PBE+D3(BJ) gives Hf2TiSe6 in P-3m1 (lattice fixed to that of Hf2ZrSe6) a mean nearest-neighbour distance of 2.649 angstrom and an average distance from the Ti site to its 6 nearest neighbors of 2.599 angstrom.